(-111) surface of monoclinic HfO2, bare at first, then loaded with 3.1 HCl per nm², removal of one surface atom as H2O(g), simulation cell with a 1.31 nm² cross-section parallel to the surface by RPBE//r2SCAN+rVV10 (remark: not checked against measurements; a rebuilt layer, which a real surface needn't reach; an upper bound) → removal energy at the easiest site found, with any ligands taken from the surface 1.45 eV
initially bare Mo(100), after adsorbing 7.6 Cl per nm², removal of one surface atom as MoCl5(g), 0.79 nm² cell by r2SCAN+rVV10 (remark: not checked against measurements; an upper bound; r2SCAN+rVV10's magnetism here may be an artefact) → removal energy at the easiest site found, with any ligands taken from the surface 11.18 eV